{"formula": "reaction Cu(P(CH3)3)(acac)* + O* → Cu(CH3C(O)CHC(CH2)O)(P(CH3)3)* + OH* on Cu(111)", "case": "acac: acetylacetonate", "xc": "rev-vdW-DF2", "remark": "this method missed its lab check", "reaction barrier referenced to the separately adsorbed reactants [eV]": 0.44}
{"formula": "gas-phase reaction GeH2(NCMe) → GeH2 + MeCN", "case": "NCMe: acetonitrile", "xc": "a collision-limit estimate on PBE0-D3(BJ)", "remark": "not checked against measurements", "upper limit of log10 k∞ (k∞ in s⁻¹) at 200 °C": 7.7, "upper limit of log10 k∞ (k∞ in s⁻¹) at 300 °C": 9.1, "upper limit of log10 k∞ (k∞ in s⁻¹) at 400 °C": 10.1}
{"formula": "wurtzite GaN", "sg": "P63mc", "case": "gold dopant on a gallium site (Au_Ga), spin state with total moment 2 μB for defect charge 0 and 1 μB for defect charge -1", "xc": "HISS", "ΔQ (0/-1) [amu^½ Å]": 2.67, "maximum atomic displacement between charge states 0 and -1 [Å]": 0.16}
{"formula": "aqueous cleavage of the B-O bond of B(OH)2-OSi(OH)3 (a cluster model of borosilicate glass) by F⁻ with NH4⁺", "case": "associative mechanism, 3 additional explicit waters, preformed etchant complex at 1 mol/L", "xc": "ωB97M-V/SMD//B3LYP-D4", "remark": "this method missed its lab check", "ΔE_elec of the reactant complex vs. separated reactants [kJ/mol]": -69.7, "relative electronic energy of TS1 (B–F bond forming, separated reactants = 0) [kJ/mol]": -38.1, "electronic energy of the intermediate adduct with respect to the isolated reactants [kJ/mol]": -77.4, "electronic energy of the boron–oxygen bond cleavage transition state (TS2) referenced to the infinitely separated reactants [kJ/mol]": -10.9, "electronic energy of the post-reaction complex with respect to the separated reactants [kJ/mol]": -66.8}
{"formula": "ZnGaInO4", "sg": "P2/m", "case": "silicon dopant on a gallium site complexed with a gallium monovacancy (Si_Ga–V_Ga), Ga and Zn ordered in rows, charge -1, spin 1/2, about C1 symmetry, nucleus: O with 1 Ga at 1.89 Å and 1 Zn at 2.00 Å, with the most spin", "xc": "HSE06", "remark": "this charge is never the stable one", "principal component of A(¹⁷O) with the smallest absolute value [MHz]": 75.8, "¹⁷O principal hyperfine coupling constant (middle by magnitude) [MHz]": 76.9, "oxygen-17 hyperfine interaction tensor eigenvalue farthest from zero [MHz]": -288, "core-polarisation term of the isotropic ¹⁷O HFCC [MHz]": 105}
{"formula": "bare TiN(100)", "case": "tricarbonyl(trimethylenemethane)ruthenium adsorbed on a full inhibitor layer of trimethoxy(propyl)silane (bound by Si(nPr)(OMe)3 → SiC5H13O2* + CH3O*; 1.7 per nm²), less one molecule per cell,, 1.78 nm² cell, gas at 10 Pa", "xc": "transition-state theory on rev-vdW-DF2//r²SCAN+rVV10", "remark": "not checked against measurements; with estimated vibrations", "lg θeq for molecular adsorption at 250 °C, with no reactions considered": -3.8}
{"formula": "amorphous Si3N4 surface with 4.3 NH2 nm⁻² and 4.3 NH nm⁻²", "case": "chlorotrimethylsilane adsorbed, in-plane cell area 1.16 nm²", "xc": "transition-state theory on r²SCAN+rVV10", "remark": "not checked against measurements; one patch of a glass that a learned potential made; the slab has a lower form", "kB T² d ln k_des/dT for molecular desorption at 250 °C [eV]": 0.44, "base-10 logarithm of the Arrhenius A factor for non-dissociative desorption in s⁻¹ at 250 °C": 16.1, "base-10 logarithm of the rate constant for desorption of the intact molecule in s⁻¹ at 150 °C": 10.8, "base-10 logarithm of the rate constant for desorption of the intact molecule in s⁻¹ at 250 °C": 11.8, "base-10 logarithm of the rate constant for desorption of the intact molecule in s⁻¹ at 350 °C": 12.5, "base-10 logarithm of the rate constant for desorption of the intact molecule in s⁻¹ at 450 °C": 12.9}
{"formula": "a-In–Ga–Zn–O with cation ratio In:Ga:Zn = 2:2:1", "case": "In atom (with a share of the trapped electrons; neighbours O at 2.17, 2.18, 2.23, 2.27 and 2.60 Å; nearest metal Ga at 2.61 Å; 3.3 Å from the defect) at interstitial H (charge -1; as a hydroxyl; nearest metals Ga at 2.3 Å, In at 2.6 Å, In at 2.7 Å, Ga at 2.7 Å and In at 2.9 Å)", "xc": "HSE06 on r²SCAN geometries", "remark": "such values missed their lab check, which had only other elements; a learned potential made the glass; the structure isn't a minimum in HSE06; metals trap two of the electrons, and in HSE06 such forms are almost never as stable as charge +1", "nuclear quadrupole interaction constant C_Q(¹¹⁵In) [MHz]": -189, "η (EFG)": 0.59}
{"formula": "polar orthorhombic (Pca21) Hf0.5Zr0.5O2 with Si on 6.25% of the cation sites", "case": "clamped to the polar phase's (001) plane at 0% biaxial strain, in its own lowest orientation, one quasi-random Hf15Zr15Si2O64 cell", "xc": "r²SCAN+rVV10", "volume/cation [Å³]": 33.44, "mean in-plane stress (tensile positive) [GPa]": -0.8}
{"formula": "initial complex of MoO2F2 with Al(C2H5)3 on the gas-phase ligand-exchange pathway to MoO2(C2H5)F + Al(C2H5)2F", "case": "spin singlet", "xc": "PBE0-D3(BJ)//ωB97X-D3(BJ)", "remark": "not checked against measurements", "enthalpy minus the summed enthalpies of the isolated reactants, all at 298 K [kJ/mol]": -57.9}
{"formula": "reaction Ru(dmpd)2* → Ru(CH3C(CH)CHC(CH2)CH3)(dmpd)* + H* on Ru(0001) precovered with 10.1 H per nm²", "case": "1.59 nm² cell, dmpd: 2,4-dimethylpentadienyl", "xc": "optB88-vdW//rev-vdW-DF2", "remark": "the same calculation in rev-vdW-DF2 missed its lab check on clean surfaces' barriers; the barrier may be too high, as the path starts above the reactants' lowest state; the search may have missed a lower arrangement of the layer; any barrier to entering the layer is left out; only an estimate, as no saddle converged", "transition-state energy relative to the gas-phase reactant [eV]": -0.06}
{"formula": "surface reaction CH3C_ads → CH2C_ads + H_ads on Al3Sc(111), Al/Sc termination", "xc": "RPBE//rev-vdW-DF2", "reaction barrier measured from the adsorbed reactant [eV]": 0.70}
{"formula": "a-In–Ga–Zn–O with cation ratio In:Ga:Zn = 2:1:1", "case": "Zn atom (neighbours O at 1.89, 1.93, 2.03, 2.13 and 2.34 Å; nearest metal Ga at 2.86 Å; 4.34 Å from the defect) at interstitial H (charge 0; as H on metal; nearest metals Ga at 1.9 Å, Zn at 2.6 Å, Ga at 2.7 Å, Ga at 2.8 Å and In at 2.9 Å)", "xc": "HSE06 on r²SCAN geometries", "remark": "a learned potential made the glass; the isotropic part lacks core polarization; this form is never the stable one in HSE06", "isotropic part of the ⁶⁷Zn hyperfine interaction [MHz]": -4.9, "principal ⁶⁷Zn HFCC (smallest in magnitude) [MHz]": -4.2, "intermediate-magnitude principal value of the ⁶⁷Zn hyperfine tensor [MHz]": -4.8, "principal ⁶⁷Zn hyperfine coupling constant of largest magnitude [MHz]": -5.7}
{"formula": "the reaction CH3N* → CH3* + N* on Ir(111)", "xc": "harmonic transition-state theory on RPBE//rev-vdW-DF2", "log₁₀ of the forward rate constant kf (s⁻¹) at 200 °C": -5.3, "log₁₀ of the forward rate constant kf (s⁻¹) at 300 °C": -2.0, "log₁₀ of the forward rate constant kf (s⁻¹) at 400 °C": 0.3, "log10 kb (s⁻¹ per site, unit coverages) at 300 °C": -0.1}
{"formula": "COH adsorbed on Si-terminated tetragonal MoSi2(112)", "xc": "r²SCAN+rVV10//rev-vdW-DF2", "remark": "the same calculation in rev-vdW-DF2 missed its lab check", "formation energy relative to CH4(g), H2O(g) and H2(g) [eV]": 2.05}
{"formula": "attack of aqueous H2F3⁻ that breaks the Si–Si bond of the Si cluster model SiH3-SiH3", "case": "3 additional explicit H₂O, etchant at 1 mol L⁻¹, associative reaction path", "xc": "DLPNO-CCSD(T)/CBS//B3LYP-D4 plus ωB97M-V/SMD solvation", "remark": "this method missed its lab check", "complexation free energy at 25 °C (reactant complex minus separated reactants) [kJ/mol]": 30.6, "relative Gibbs free energy of TS1 (Si-F bond forming and 2 H transfers, 25 °C, separated reactants set to zero) [kJ/mol]": 83.8, "relative Gibbs energy of the intermediate adduct (25 °C, separated reactants taken as zero) [kJ/mol]": 73.3, "free energy of the second transition state (Si–Si bond breaking, 2 hydrogen transfers) with respect to the isolated reactants at 25 °C [kJ/mol]": 103.6, "Gibbs free energy of the product complex relative to the separated reactants at 25 °C [kJ/mol]": -69.2}